Computed values

According to HSE06, FeSb₂O₆ (space group P3̄1m, no. 162) (P-31m order with 33% unlike pairs) has a density of states within about 0.4 eV of the Fermi level of 0.058 states/eV per atom, a spin polarisation near the Fermi level of -69.51 % and a largest spin moment on one atom of 4.169 μB. At the HSE06 level, TiIr (space group P4/mmm) (+5.4% shear strain between [001] and [100]) shows a density of states within about 0.2 eV of the Fermi level of 0.592 states/eV per atom, a mean Fermi velocity of 5.716 10⁵ m/s, an energy relative to the unstrained cell of 10.68 meV/atom and a shear stress of 4.508 GPa. According to r²SCAN, Pd₆SbTe₂ (space group I4mm, no. 107) (-0.5% biaxial strain in the (001) plane) has a density of states within about 0.2 eV of the Fermi level of 0.508 states/eV per atom, an energy relative to the unstrained cell of 0.443 meV/atom and a mean in-plane stress, positive in tension of -0.494 GPa. According to MACE-MPA-0 (machine-learned potential), BaAu5Zn (space group I-4m2) (remark: without LO-TO splitting) has a top optical phonon of 148 cm-1. At the LDA level, cubic ZrO2 (space group Fm-3m) (remark: doubtful: it includes the strain energy of another functional's geometry) shows an energy of formation of -3.81 eV/atom. Measurements on ZrO2 (phase not stated) find a formation enthalpy of -1080 kJ/mol (298 K). According to r²SCAN+rVV10, CuPt₄Ni₃ (space group I4/mmm, no. 139) has a net moment of 0.52 μB/atom. According to PBEsol, AgAuCu₃In (space group P3m1, no. 156) has a density of states within about 0.4 eV of the Fermi level of 0.297 states/eV per atom. At the PBEsol level, W₃Au (space group Pm3̄n, no. 223) (-1.6% uniaxial strain along [111]) (remark: doubtful) shows a density of states within about 0.2 eV of the Fermi level of 0.606 states/eV per atom and an energy relative to the unstrained cell of 1.334 meV/atom. At the PBEsol level, Co₆AlGa (space group P4/mmm, no. 123) (-0.75% biaxial strain in the (110) plane) shows a lattice constant a of 3.620 Å, a lattice constant c of 6.638 Å, a density of 8.599 g/cm³, a mean distance to the nearest neighbour of 2.455 Å, a shortest distance from Ga to its first shell of neighbours of 2.455 Å and a longest distance from Ga to its first shell of neighbours of 2.580 Å. At the r²SCAN level, Co₃PtNi₂ (space group P3m1, no. 156) shows a density of states within about 0.2 eV of the Fermi level of 0.979 states/eV per atom, a spin polarisation near the Fermi level of -70.86 %, a largest spin moment on one atom of 2.015 μB and an orbital moment of the most magnetic element of 0.084 μB. According to PBEsol, PtAgCuAl (space group Pmmm, no. 47) has a volume of 14.2 Å³/atom. At the r²SCAN level, Al₅PAs₃Sb (space group Imm2, no. 44) (on the lattice of Ga5PAs3Sb) shows a bulk modulus of 77 GPa.